Calculated properties

the reaction Ru(acac)2(CO)2* → Ru(CH3C(O)CHC(CH2)O)(acac)(CO)2* + H* on Ru(0001) (acac: acetylacetonate) was studied in rev-vdW-DF2, where its transition-state C–H bond length for the bond being broken equals 1.41 Å, its ν‡ (magnitude of the imaginary frequency, fixed slab) equals 721 cm-1, its net atomic Bader charges summed over the adsorbate in the transition state equals -0.99 e and its E_ZPE(TS) − E_ZPE(IS) equals -0.09 eV.